Relaxed structures from a DFT study of these cases, among others:
- the reaction HF(g) → HF(surface, split or whole) on initially bare rutile SnO2(110), after adsorbing 0.8 HF per nm²
- the reaction HF(g) → HF(surface, split or whole) on initially bare rutile SnO2(110), after adsorbing 1.6 HF per nm²
- the removal of one surface atom as H2O(g) on initially bare rutile SnO2(110), after adsorbing 1.6 HF per nm²
- the reaction HF(g) → HF(surface, split or whole) on initially bare rutile SnO2(110), after adsorbing 2.3 HF per nm²
- the removal of one surface atom as H2O(g) on initially bare rutile SnO2(110), after adsorbing 2.3 HF per nm²
- the reaction HF(g) → HF(surface, split or whole) on initially bare rutile SnO2(110), after adsorbing 3.1 HF per nm²
- the removal of one surface atom as SnF4(g) on initially bare rutile SnO2(110), after adsorbing 3.1 HF per nm²
- the removal of one surface atom as H2O(g) on initially bare rutile SnO2(110), after adsorbing 3.1 HF per nm²

They can include metastable forms and reference structures, such as a clean host or a free molecule. Learned potentials proposed many of the starting structures, and made any amorphous part.

The surface at one coverage (FHO96Sn48), relaxed in r2SCAN+rVV10 with the first 72 atoms held:
146
Lattice="11.7086 0 0 4.0184 10.9974 0 0 0 32" pbc="T T F"
O 7.163 0.916 2
O 9.784 2.749 2
O 12.405 4.582 2
O 3.318 6.415 2
O 5.939 8.248 2
O 8.56 10.081 2
Sn 5.852 0 3.164
Sn 8.473 1.833 3.164
Sn 11.095 3.666 3.164
Sn 13.716 5.498 3.164
Sn 4.628 7.331 3.164
Sn 7.25 9.164 3.164
O 9.682 0.104 3.285
O 4.644 1.728 3.286
O 12.303 1.937 3.285
O 7.265 3.561 3.286
O 3.216 3.77 3.285
O 9.886 5.394 3.286
O 5.837 5.603 3.285
O 12.507 7.226 3.286
O 8.458 7.436 3.285
O 3.42 9.059 3.286
O 11.079 9.269 3.285
O 6.041 10.892 3.286
Sn 11.706 0 3.57
Sn 2.619 1.833 3.57
Sn 5.24 3.666 3.57
Sn 7.861 5.498 3.57
Sn 10.482 7.331 3.57
Sn 13.104 9.164 3.57
O 7.163 0.916 4.616
O 9.784 2.749 4.616
O 12.405 4.582 4.616
O 3.318 6.415 4.616
O 5.939 8.248 4.616
O 8.56 10.08 4.616
O 11.706 0 5.556
O 2.619 1.833 5.556
O 5.24 3.666 5.556
O 7.861 5.499 5.556
O 10.482 7.332 5.556
O 13.103 9.165 5.556
Sn 7.163 0.916 6.634
Sn 9.784 2.749 6.634
Sn 12.405 4.582 6.634
Sn 3.317 6.415 6.634
Sn 5.939 8.248 6.634
Sn 8.56 10.081 6.634
O 9.226 0.756 6.745
O 5.099 1.077 6.744
O 11.847 2.589 6.745
O 7.72 2.91 6.744
O 2.76 4.421 6.745
O 10.341 4.743 6.744
O 5.381 6.254 6.745
O 12.962 6.576 6.744
O 8.002 8.087 6.745
O 3.875 8.409 6.744
O 10.623 9.92 6.745
O 6.496 10.242 6.744
Sn 1.308 0.916 6.898
Sn 3.929 2.749 6.898
Sn 6.551 4.582 6.898
Sn 9.172 6.415 6.898
Sn 11.793 8.248 6.898
Sn 14.414 10.081 6.898
O 11.706 0 8.166
O 2.619 1.833 8.166
O 5.24 3.666 8.166
O 7.861 5.498 8.166
O 10.482 7.331 8.166
O 13.104 9.164 8.166
O 7.151 0.933 8.743
O 9.75 2.752 8.724
O 12.407 4.584 8.716
O 3.317 6.415 8.721
O 5.936 8.247 8.716
O 8.568 10.113 8.725
Sn 5.864 0.014 10.045
Sn 8.456 1.826 10.045
Sn 11.086 3.665 9.969
Sn 13.71 5.504 9.988
Sn 4.625 7.338 9.988
Sn 7.253 9.172 9.969
O 9.642 0.159 10.138
O 12.257 1.994 10.103
O 3.177 3.832 10.144
O 9.927 5.344 10.141
O 5.792 5.66 10.144
O 12.544 7.172 10.145
O 8.421 7.498 10.103
O 3.458 9.006 10.145
O 11.042 9.325 10.138
O 6.074 10.837 10.141
O 4.674 1.69 10.188
Sn 2.604 1.835 10.226
O 7.29 3.519 10.188
Sn 5.234 3.675 10.247
Sn 7.864 5.513 10.226
Sn 11.7 0.005 10.252
Sn 10.48 7.34 10.252
Sn 13.1 9.17 10.254
O 9.819 2.748 11.317
O 12.414 4.571 11.328
O 3.32 6.411 11.331
O 5.946 8.236 11.328
O 8.549 10.047 11.317
O 7.171 0.904 11.406
O 2.524 1.874 12.234
O 7.856 5.602 12.234
O 11.698 0.012 12.271
O 5.186 3.743 12.304
O 10.474 7.343 12.271
O 13.111 9.154 12.271
Sn 9.784 2.763 13.299
Sn 12.41 4.581 13.314
Sn 3.302 6.438 13.312
Sn 5.938 8.243 13.314
Sn 8.547 10.085 13.299
O 5.056 1.042 13.385
O 7.768 2.938 13.384
Sn 7.144 0.943 13.489
O 9.207 0.849 13.586
Sn 3.872 2.707 13.596
O 11.81 2.658 13.636
O 2.751 4.482 13.642
Sn 6.61 4.621 13.596
O 10.381 4.704 13.572
O 5.328 6.284 13.642
O 12.994 6.516 13.597
O 7.95 8.146 13.636
O 3.92 8.358 13.597
O 10.543 9.97 13.586
O 6.519 10.191 13.572
Sn 1.284 0.909 13.731
Sn 9.187 6.435 13.731
Sn 11.775 8.275 13.719
Sn 14.395 10.107 13.719
O 2.638 1.833 14.858
O 5.306 3.571 14.887
O 7.855 5.481 14.858
O 10.5 7.323 14.898
O 13.104 9.164 14.878
O 4.018 10.978 14.898
F 6.895 1.3 15.396
H 5.778 2.897 15.417

The surface at one coverage (F2H2O96Sn48), relaxed in r2SCAN+rVV10 with the first 72 atoms held:
148
Lattice="11.7086 0 0 4.0184 10.9974 0 0 0 32" pbc="T T F"
O 7.163 0.916 2
O 9.784 2.749 2
O 12.405 4.582 2
O 3.318 6.415 2
O 5.939 8.248 2
O 8.56 10.081 2
Sn 5.852 0 3.164
Sn 8.473 1.833 3.164
Sn 11.095 3.666 3.164
Sn 13.716 5.498 3.164
Sn 4.628 7.331 3.164
Sn 7.25 9.164 3.164
O 9.682 0.104 3.285
O 4.644 1.728 3.286
O 12.303 1.937 3.285
O 7.265 3.561 3.286
O 3.216 3.77 3.285
O 9.886 5.394 3.286
O 5.837 5.603 3.285
O 12.507 7.226 3.286
O 8.458 7.436 3.285
O 3.42 9.059 3.286
O 11.079 9.269 3.285
O 6.041 10.892 3.286
Sn 11.706 0 3.57
Sn 2.619 1.833 3.57
Sn 5.24 3.666 3.57
Sn 7.861 5.498 3.57
Sn 10.482 7.331 3.57
Sn 13.104 9.164 3.57
O 7.163 0.916 4.616
O 9.784 2.749 4.616
O 12.405 4.582 4.616
O 3.318 6.415 4.616
O 5.939 8.248 4.616
O 8.56 10.08 4.616
O 11.706 0 5.556
O 2.619 1.833 5.556
O 5.24 3.666 5.556
O 7.861 5.499 5.556
O 10.482 7.332 5.556
O 13.103 9.165 5.556
Sn 7.163 0.916 6.634
Sn 9.784 2.749 6.634
Sn 12.405 4.582 6.634
Sn 3.317 6.415 6.634
Sn 5.939 8.248 6.634
Sn 8.56 10.081 6.634
O 9.226 0.756 6.745
O 5.099 1.077 6.744
O 11.847 2.589 6.745
O 7.72 2.91 6.744
O 2.76 4.421 6.745
O 10.341 4.743 6.744
O 5.381 6.254 6.745
O 12.962 6.576 6.744
O 8.002 8.087 6.745
O 3.875 8.409 6.744
O 10.623 9.92 6.745
O 6.496 10.242 6.744
Sn 1.308 0.916 6.898
Sn 3.929 2.749 6.898
Sn 6.551 4.582 6.898
Sn 9.172 6.415 6.898
Sn 11.793 8.248 6.898
Sn 14.414 10.081 6.898
O 11.706 0 8.166
O 2.619 1.833 8.166
O 5.24 3.666 8.166
O 7.861 5.498 8.166
O 10.482 7.331 8.166
O 13.104 9.164 8.166
O 7.153 0.93 8.745
O 9.749 2.749 8.721
O 12.417 4.614 8.721
O 3.308 6.429 8.745
O 5.904 8.247 8.721
O 8.572 10.113 8.721
Sn 5.86 0.018 10.044
Sn 8.454 1.832 10.044
Sn 11.091 3.671 9.951
Sn 2.015 5.517 10.044
Sn 4.609 7.33 10.044
Sn 7.246 9.169 9.951
O 9.638 0.158 10.147
O 12.26 1.998 10.072
O 3.18 3.83 10.147
O 9.921 5.343 10.136
O 5.793 5.657 10.147
O 8.415 7.497 10.072
O 11.043 9.329 10.147
O 6.076 10.842 10.136
Sn 11.705 0.018 10.227
O 4.674 1.69 10.188
Sn 2.603 1.841 10.227
O 7.29 3.52 10.188
Sn 7.86 5.516 10.227
O 12.537 7.188 10.188
Sn 10.466 7.339 10.227
O 3.445 9.018 10.188
Sn 5.231 3.679 10.251
Sn 13.095 9.177 10.251
O 9.826 2.739 11.313
O 12.401 4.539 11.313
O 5.981 8.237 11.313
O 8.556 10.038 11.313
O 7.172 0.902 11.408
O 3.327 6.401 11.408
O 11.703 0.103 12.237
O 2.523 1.871 12.237
O 7.858 5.602 12.237
O 10.387 7.37 12.237
O 5.196 3.729 12.309
O 13.059 9.228 12.309
Sn 9.785 2.754 13.296
Sn 12.4 4.582 13.296
Sn 5.94 8.253 13.296
Sn 8.555 10.081 13.296
O 5.052 1.036 13.39
O 7.774 2.94 13.39
O 12.916 6.535 13.39
O 3.929 8.438 13.39
Sn 7.131 0.961 13.483
Sn 3.286 6.46 13.483
O 9.202 0.82 13.606
Sn 3.86 2.725 13.597
O 2.708 4.466 13.605
Sn 6.598 4.639 13.597
O 10.37 4.702 13.553
O 5.357 6.318 13.606
Sn 11.723 8.223 13.597
O 10.572 9.965 13.605
Sn 14.461 10.138 13.597
O 6.525 10.201 13.553
Sn 1.303 0.924 13.741
O 11.801 2.655 13.659
Sn 9.167 6.423 13.741
O 7.956 8.154 13.659
O 2.657 1.821 14.872
O 5.295 3.588 14.881
O 7.861 5.458 14.872
O 10.52 7.32 14.872
O 13.158 9.086 14.881
O 4.015 10.957 14.872
F 6.901 1.289 15.395
H 5.753 2.932 15.441
F 3.056 6.788 15.395
H 13.617 8.43 15.44

The surface at one coverage (F2H2O96Sn48), relaxed in r2SCAN+rVV10 with the first 72 atoms held:
148
Lattice="11.7086 0 0 4.0184 10.9974 0 0 0 32" pbc="T T F"
O 7.163 0.916 2
O 9.784 2.749 2
O 12.405 4.582 2
O 3.318 6.415 2
O 5.939 8.248 2
O 8.56 10.081 2
Sn 5.852 0 3.164
Sn 8.473 1.833 3.164
Sn 11.095 3.666 3.164
Sn 13.716 5.498 3.164
Sn 4.628 7.331 3.164
Sn 7.25 9.164 3.164
O 9.682 0.104 3.285
O 4.644 1.728 3.286
O 12.303 1.937 3.285
O 7.265 3.561 3.286
O 3.216 3.77 3.285
O 9.886 5.394 3.286
O 5.837 5.603 3.285
O 12.507 7.226 3.286
O 8.458 7.436 3.285
O 3.42 9.059 3.286
O 11.079 9.269 3.285
O 6.041 10.892 3.286
Sn 11.706 0 3.57
Sn 2.619 1.833 3.57
Sn 5.24 3.666 3.57
Sn 7.861 5.498 3.57
Sn 10.482 7.331 3.57
Sn 13.104 9.164 3.57
O 7.163 0.916 4.616
O 9.784 2.749 4.616
O 12.405 4.582 4.616
O 3.318 6.415 4.616
O 5.939 8.248 4.616
O 8.56 10.08 4.616
O 11.706 0 5.556
O 2.619 1.833 5.556
O 5.24 3.666 5.556
O 7.861 5.499 5.556
O 10.482 7.332 5.556
O 13.103 9.165 5.556
Sn 7.163 0.916 6.634
Sn 9.784 2.749 6.634
Sn 12.405 4.582 6.634
Sn 3.317 6.415 6.634
Sn 5.939 8.248 6.634
Sn 8.56 10.081 6.634
O 9.226 0.756 6.745
O 5.099 1.077 6.744
O 11.847 2.589 6.745
O 7.72 2.91 6.744
O 2.76 4.421 6.745
O 10.341 4.743 6.744
O 5.381 6.254 6.745
O 12.962 6.576 6.744
O 8.002 8.087 6.745
O 3.875 8.409 6.744
O 10.623 9.92 6.745
O 6.496 10.242 6.744
Sn 1.308 0.916 6.898
Sn 3.929 2.749 6.898
Sn 6.551 4.582 6.898
Sn 9.172 6.415 6.898
Sn 11.793 8.248 6.898
Sn 14.414 10.081 6.898
O 11.706 0 8.166
O 2.619 1.833 8.166
O 5.24 3.666 8.166
O 7.861 5.498 8.166
O 10.482 7.331 8.166
O 13.104 9.164 8.166
O 7.129 0.914 8.721
O 9.797 2.78 8.721
O 12.396 4.595 8.744
O 3.284 6.413 8.721
O 5.952 8.279 8.721
O 8.551 10.094 8.744
Sn 8.47 1.837 9.951
Sn 11.103 3.683 10.045
Sn 13.696 5.497 10.045
Sn 4.625 7.336 9.95
Sn 7.258 9.182 10.045
Sn 9.851 10.996 10.045
O 9.639 0.165 10.074
O 12.268 1.996 10.148
O 7.301 3.51 10.133
O 3.172 3.824 10.148
O 5.794 5.664 10.074
O 8.422 7.495 10.148
O 3.455 9.008 10.133
O 11.036 9.322 10.148
Sn 11.691 0.007 10.227
O 4.669 1.686 10.186
Sn 5.239 3.683 10.227
O 9.917 5.355 10.186
Sn 7.846 5.505 10.227
O 12.533 7.185 10.186
Sn 13.102 9.181 10.227
O 6.071 10.854 10.186
Sn 2.61 1.845 10.251
Sn 10.474 7.344 10.251
O 7.204 0.908 11.313
O 9.778 2.708 11.313
O 3.358 6.407 11.313
O 5.933 8.207 11.313
O 12.413 4.57 11.407
O 8.568 10.069 11.407
O 11.614 0.033 12.236
O 5.241 3.764 12.236
O 7.769 5.531 12.236
O 13.105 9.263 12.236
O 2.578 1.891 12.309
O 10.442 7.389 12.309
Sn 7.165 0.92 13.296
Sn 9.779 2.748 13.296
Sn 3.32 6.419 13.296
Sn 5.934 8.247 13.296
O 5.153 1.104 13.397
O 10.297 4.701 13.397
O 13.017 6.603 13.398
O 6.452 10.2 13.398
Sn 12.376 4.624 13.484
Sn 8.53 10.123 13.484
Sn 1.239 0.89 13.596
O 11.797 2.63 13.597
Sn 3.978 2.805 13.596
O 7.749 2.868 13.557
O 2.739 4.484 13.598
Sn 9.103 6.389 13.596
O 7.952 8.129 13.598
Sn 11.841 8.304 13.596
O 3.904 8.367 13.558
O 10.602 9.982 13.597
O 9.181 0.821 13.654
Sn 6.546 4.589 13.742
O 5.336 6.32 13.655
Sn 14.41 10.087 13.741
O 2.67 1.76 14.88
O 5.234 3.63 14.872
O 7.897 5.491 14.872
O 10.533 7.259 14.88
O 13.099 9.128 14.872
O 4.053 10.989 14.872
F 12.163 4.93 15.4
F 8.317 10.428 15.4
H 3.118 1.119 15.462
H 10.982 6.618 15.462

The surface at one coverage (F3H3O96Sn48), relaxed in r2SCAN+rVV10 with the first 72 atoms held:
150
Lattice="11.7086 0 0 4.0184 10.9974 0 0 0 32" pbc="T T F"
O 7.163 0.916 2
O 9.784 2.749 2
O 12.405 4.582 2
O 3.318 6.415 2
O 5.939 8.248 2
O 8.56 10.081 2
Sn 5.852 0 3.164
Sn 8.473 1.833 3.164
Sn 11.095 3.666 3.164
Sn 13.716 5.498 3.164
Sn 4.628 7.331 3.164
Sn 7.25 9.164 3.164
O 9.682 0.104 3.285
O 4.644 1.728 3.286
O 12.303 1.937 3.285
O 7.265 3.561 3.286
O 3.216 3.77 3.285
O 9.886 5.394 3.286
O 5.837 5.603 3.285
O 12.507 7.226 3.286
O 8.458 7.436 3.285
O 3.42 9.059 3.286
O 11.079 9.269 3.285
O 6.041 10.892 3.286
Sn 11.706 0 3.57
Sn 2.619 1.833 3.57
Sn 5.24 3.666 3.57
Sn 7.861 5.498 3.57
Sn 10.482 7.331 3.57
Sn 13.104 9.164 3.57
O 7.163 0.916 4.616
O 9.784 2.749 4.616
O 12.405 4.582 4.616
O 3.318 6.415 4.616
O 5.939 8.248 4.616
O 8.56 10.08 4.616
O 11.706 0 5.556
O 2.619 1.833 5.556
O 5.24 3.666 5.556
O 7.861 5.499 5.556
O 10.482 7.332 5.556
O 13.103 9.165 5.556
Sn 7.163 0.916 6.634
Sn 9.784 2.749 6.634
Sn 12.405 4.582 6.634
Sn 3.317 6.415 6.634
Sn 5.939 8.248 6.634
Sn 8.56 10.081 6.634
O 9.226 0.756 6.745
O 5.099 1.077 6.744
O 11.847 2.589 6.745
O 7.72 2.91 6.744
O 2.76 4.421 6.745
O 10.341 4.743 6.744
O 5.381 6.254 6.745
O 12.962 6.576 6.744
O 8.002 8.087 6.745
O 3.875 8.409 6.744
O 10.623 9.92 6.745
O 6.496 10.242 6.744
Sn 1.308 0.916 6.898
Sn 3.929 2.749 6.898
Sn 6.551 4.582 6.898
Sn 9.172 6.415 6.898
Sn 11.793 8.248 6.898
Sn 14.414 10.081 6.898
O 11.706 0 8.166
O 2.619 1.833 8.166
O 5.24 3.666 8.166
O 7.861 5.498 8.166
O 10.482 7.331 8.166
O 13.104 9.164 8.166
O 7.143 0.945 8.732
O 9.775 2.762 8.737
O 12.385 4.611 8.732
O 3.308 6.428 8.737
O 5.919 8.276 8.732
O 8.551 10.094 8.737
Sn 5.834 0.002 10.028
Sn 8.477 1.85 10.028
Sn 11.077 3.668 10.028
Sn 13.719 5.516 10.028
Sn 4.61 7.334 10.028
Sn 7.253 9.182 10.028
O 9.635 0.16 10.115
O 12.267 2 10.115
O 3.169 3.826 10.115
O 5.801 5.666 10.115
O 8.411 7.492 10.115
O 11.043 9.332 10.115
Sn 11.694 0.017 10.208
O 4.664 1.685 10.183
Sn 2.606 1.851 10.245
O 7.298 3.527 10.183
Sn 5.228 3.683 10.208
O 9.907 5.351 10.183
Sn 7.849 5.516 10.245
O 12.54 7.193 10.183
Sn 10.47 7.349 10.208
O 3.44 9.017 10.183
Sn 13.091 9.182 10.245
O 6.074 10.859 10.183
O 7.185 0.884 11.31
O 12.427 4.55 11.31
O 5.961 8.216 11.31
O 9.801 2.724 11.406
O 3.335 6.39 11.406
O 8.577 10.056 11.406
O 11.629 0.11 12.207
O 5.163 3.776 12.207
O 10.405 7.442 12.207
O 2.563 1.912 12.302
O 7.806 5.578 12.302
O 13.048 9.244 12.302
Sn 7.135 0.956 13.285
Sn 12.377 4.622 13.285
Sn 5.911 8.288 13.285
O 5.122 1.109 13.39
O 7.682 2.899 13.39
O 10.364 4.775 13.39
O 12.924 6.565 13.39
O 3.898 8.441 13.39
O 6.458 10.231 13.39
Sn 9.765 2.777 13.49
Sn 3.298 6.442 13.49
Sn 8.541 10.108 13.49
O 9.134 0.79 13.641
Sn 1.25 0.921 13.608
O 11.847 2.687 13.641
Sn 3.945 2.806 13.608
O 2.667 4.455 13.641
Sn 6.492 4.587 13.608
O 5.381 6.353 13.64
Sn 9.188 6.472 13.608
O 7.91 8.121 13.641
Sn 11.734 8.253 13.608
O 10.624 10.019 13.641
Sn 14.43 10.138 13.608
O 11.701 0.008 14.831
O 5.235 3.673 14.831
O 10.477 7.339 14.831
O 2.689 1.733 14.91
O 7.931 5.399 14.91
O 13.173 9.065 14.91
H 3.176 1.036 15.399
F 9.514 3.136 15.398
H 8.418 4.702 15.399
F 3.048 6.801 15.398
H 13.66 8.369 15.401
F 8.29 10.467 15.398

The surface at one coverage (F4H4O96Sn48), relaxed in r2SCAN+rVV10 with the first 72 atoms held:
152
Lattice="11.7086 0 0 4.0184 10.9974 0 0 0 32" pbc="T T F"
O 7.163 0.916 2
O 9.784 2.749 2
O 12.405 4.582 2
O 3.318 6.415 2
O 5.939 8.248 2
O 8.56 10.081 2
Sn 5.852 0 3.164
Sn 8.473 1.833 3.164
Sn 11.095 3.666 3.164
Sn 13.716 5.498 3.164
Sn 4.628 7.331 3.164
Sn 7.25 9.164 3.164
O 9.682 0.104 3.285
O 4.644 1.728 3.286
O 12.303 1.937 3.285
O 7.265 3.561 3.286
O 3.216 3.77 3.285
O 9.886 5.394 3.286
O 5.837 5.603 3.285
O 12.507 7.226 3.286
O 8.458 7.436 3.285
O 3.42 9.059 3.286
O 11.079 9.269 3.285
O 6.041 10.892 3.286
Sn 11.706 0 3.57
Sn 2.619 1.833 3.57
Sn 5.24 3.666 3.57
Sn 7.861 5.498 3.57
Sn 10.482 7.331 3.57
Sn 13.104 9.164 3.57
O 7.163 0.916 4.616
O 9.784 2.749 4.616
O 12.405 4.582 4.616
O 3.318 6.415 4.616
O 5.939 8.248 4.616
O 8.56 10.08 4.616
O 11.706 0 5.556
O 2.619 1.833 5.556
O 5.24 3.666 5.556
O 7.861 5.499 5.556
O 10.482 7.332 5.556
O 13.103 9.165 5.556
Sn 7.163 0.916 6.634
Sn 9.784 2.749 6.634
Sn 12.405 4.582 6.634
Sn 3.317 6.415 6.634
Sn 5.939 8.248 6.634
Sn 8.56 10.081 6.634
O 9.226 0.756 6.745
O 5.099 1.077 6.744
O 11.847 2.589 6.745
O 7.72 2.91 6.744
O 2.76 4.421 6.745
O 10.341 4.743 6.744
O 5.381 6.254 6.745
O 12.962 6.576 6.744
O 8.002 8.087 6.745
O 3.875 8.409 6.744
O 10.623 9.92 6.745
O 6.496 10.242 6.744
Sn 1.308 0.916 6.898
Sn 3.929 2.749 6.898
Sn 6.551 4.582 6.898
Sn 9.172 6.415 6.898
Sn 11.793 8.248 6.898
Sn 14.414 10.081 6.898
O 11.706 0 8.166
O 2.619 1.833 8.166
O 5.24 3.666 8.166
O 7.861 5.498 8.166
O 10.482 7.331 8.166
O 13.104 9.164 8.166
O 7.169 0.955 8.748
O 9.745 2.756 8.748
O 12.387 4.607 8.724
O 3.324 6.454 8.748
O 5.9 8.255 8.748
O 8.542 10.106 8.724
Sn 5.859 0.019 10.01
Sn 11.073 3.666 10.01
Sn 13.723 5.518 10.01
Sn 7.228 9.165 10.01
Sn 8.464 1.846 10.1
O 12.256 1.993 10.086
O 3.179 3.833 10.086
Sn 4.619 7.344 10.1
O 8.411 7.492 10.086
O 11.043 9.332 10.086
Sn 11.7 0.024 10.227
O 9.644 0.159 10.166
O 4.671 1.69 10.175
Sn 2.604 1.854 10.205
O 7.284 3.534 10.218
Sn 5.22 3.68 10.227
O 9.912 5.355 10.175
Sn 7.855 5.522 10.227
O 5.799 5.657 10.166
O 12.535 7.189 10.175
Sn 10.467 7.353 10.205
O 3.439 9.032 10.218
Sn 13.084 9.179 10.227
O 6.066 10.854 10.175
O 12.44 4.532 11.301
O 8.595 10.031 11.301
O 7.164 0.872 11.397
O 9.825 2.733 11.397
O 3.319 6.371 11.397
O 5.979 8.231 11.397
O 2.528 1.962 12.204
O 10.392 7.461 12.204
O 11.679 0.137 12.274
O 5.121 3.739 12.274
O 7.834 5.636 12.274
O 12.984 9.238 12.274
O 7.694 2.947 13.259
Sn 12.399 4.591 13.28
O 3.849 8.445 13.259
Sn 8.554 10.089 13.28
O 5.043 1.053 13.367
O 10.383 4.787 13.367
O 12.907 6.551 13.367
O 6.538 10.285 13.367
Sn 7.125 0.97 13.466
Sn 9.747 2.803 13.466
Sn 6.53 4.612 13.498
Sn 3.279 6.468 13.466
Sn 5.901 8.302 13.466
Sn 14.393 10.111 13.498
O 9.199 0.795 13.613
Sn 1.343 0.981 13.615
Sn 3.857 2.738 13.615
O 5.354 6.294 13.613
Sn 9.207 6.479 13.615
Sn 11.72 8.237 13.615
O 11.812 2.662 13.651
O 2.703 4.48 13.65
O 7.967 8.161 13.651
O 10.566 9.979 13.65
O 2.639 1.804 14.856
O 5.326 3.583 14.874
O 7.911 5.389 14.874
O 10.503 7.302 14.856
O 13.189 9.082 14.874
O 4.066 10.887 14.874
H 5.824 2.876 15.345
H 8.405 4.677 15.343
H 13.687 8.375 15.346
H 4.56 10.176 15.343
F 6.858 1.369 15.367
F 9.461 3.191 15.367
F 3.013 6.867 15.368
F 5.617 8.689 15.367

The surface at one coverage (F6H6O96Sn48), relaxed in r2SCAN+rVV10 with the first 72 atoms held:
156
Lattice="11.7086 0 0 4.0184 10.9974 0 0 0 32" pbc="T T F"
O 7.163 0.916 2
O 9.784 2.749 2
O 12.405 4.582 2
O 3.318 6.415 2
O 5.939 8.248 2
O 8.56 10.081 2
Sn 5.852 0 3.164
Sn 8.473 1.833 3.164
Sn 11.095 3.666 3.164
Sn 13.716 5.498 3.164
Sn 4.628 7.331 3.164
Sn 7.25 9.164 3.164
O 9.682 0.104 3.285
O 4.644 1.728 3.286
O 12.303 1.937 3.285
O 7.265 3.561 3.286
O 3.216 3.77 3.285
O 9.886 5.394 3.286
O 5.837 5.603 3.285
O 12.507 7.226 3.286
O 8.458 7.436 3.285
O 3.42 9.059 3.286
O 11.079 9.269 3.285
O 6.041 10.892 3.286
Sn 11.706 0 3.57
Sn 2.619 1.833 3.57
Sn 5.24 3.666 3.57
Sn 7.861 5.498 3.57
Sn 10.482 7.331 3.57
Sn 13.104 9.164 3.57
O 7.163 0.916 4.616
O 9.784 2.749 4.616
O 12.405 4.582 4.616
O 3.318 6.415 4.616
O 5.939 8.248 4.616
O 8.56 10.08 4.616
O 11.706 0 5.556
O 2.619 1.833 5.556
O 5.24 3.666 5.556
O 7.861 5.499 5.556
O 10.482 7.332 5.556
O 13.103 9.165 5.556
Sn 7.163 0.916 6.634
Sn 9.784 2.749 6.634
Sn 12.405 4.582 6.634
Sn 3.317 6.415 6.634
Sn 5.939 8.248 6.634
Sn 8.56 10.081 6.634
O 9.226 0.756 6.745
O 5.099 1.077 6.744
O 11.847 2.589 6.745
O 7.72 2.91 6.744
O 2.76 4.421 6.745
O 10.341 4.743 6.744
O 5.381 6.254 6.745
O 12.962 6.576 6.744
O 8.002 8.087 6.745
O 3.875 8.409 6.744
O 10.623 9.92 6.745
O 6.496 10.242 6.744
Sn 1.308 0.916 6.898
Sn 3.929 2.749 6.898
Sn 6.551 4.582 6.898
Sn 9.172 6.415 6.898
Sn 11.793 8.248 6.898
Sn 14.414 10.081 6.898
O 11.706 0 8.166
O 2.619 1.833 8.166
O 5.24 3.666 8.166
O 7.861 5.498 8.166
O 10.482 7.331 8.166
O 13.104 9.164 8.166
O 7.143 0.944 8.752
O 9.764 2.777 8.752
O 12.385 4.61 8.752
O 3.298 6.443 8.752
O 5.919 8.276 8.752
O 8.54 10.109 8.752
Sn 5.843 0.013 10.066
O 9.642 0.161 10.106
Sn 8.464 1.845 10.066
O 12.263 1.994 10.106
Sn 11.086 3.678 10.066
O 3.176 3.827 10.106
Sn 13.707 5.511 10.066
O 5.797 5.66 10.106
Sn 4.619 7.344 10.066
O 8.418 7.493 10.107
Sn 7.24 9.177 10.066
O 11.039 9.326 10.106
Sn 11.69 0.023 10.205
O 4.664 1.699 10.197
Sn 2.603 1.856 10.205
O 7.285 3.532 10.197
Sn 5.224 3.689 10.205
O 9.906 5.365 10.197
Sn 7.845 5.522 10.205
O 12.527 7.198 10.197
Sn 10.466 7.355 10.205
O 3.44 9.031 10.197
Sn 13.087 9.188 10.205
O 6.061 10.864 10.197
O 7.196 0.869 11.389
O 9.817 2.702 11.389
O 12.438 4.535 11.389
O 3.351 6.367 11.389
O 5.972 8.2 11.389
O 8.593 10.033 11.389
O 11.605 0.145 12.236
O 2.517 1.978 12.236
O 5.138 3.811 12.236
O 7.76 5.644 12.236
O 10.381 7.477 12.236
O 13.002 9.31 12.236
O 5.063 1.128 13.249
O 7.684 2.961 13.249
O 10.306 4.794 13.249
O 12.927 6.626 13.249
O 3.839 8.459 13.249
O 6.46 10.292 13.249
Sn 7.122 0.975 13.45
Sn 9.743 2.808 13.45
Sn 12.364 4.641 13.45
Sn 3.277 6.474 13.45
Sn 5.898 8.307 13.45
Sn 8.519 10.139 13.45
Sn 1.281 0.956 13.515
Sn 3.902 2.789 13.515
Sn 6.523 4.622 13.515
Sn 9.144 6.455 13.515
Sn 11.765 8.288 13.515
Sn 14.386 10.12 13.515
O 9.192 0.804 13.646
O 11.814 2.637 13.646
O 2.726 4.47 13.646
O 5.347 6.303 13.646
O 7.968 8.136 13.646
O 10.59 9.969 13.646
O 2.689 1.733 14.862
O 5.31 3.566 14.862
O 7.931 5.399 14.862
O 10.552 7.231 14.862
O 13.173 9.064 14.862
O 4.086 10.897 14.862
H 3.203 0.997 15.283
F 6.82 1.406 15.343
H 5.825 2.83 15.283
F 9.441 3.239 15.343
H 8.446 4.662 15.283
F 12.062 5.072 15.343
H 11.067 6.495 15.283
F 2.975 6.905 15.343
H 13.688 8.328 15.283
F 5.596 8.738 15.343
H 4.601 10.161 15.283
F 8.217 10.57 15.343
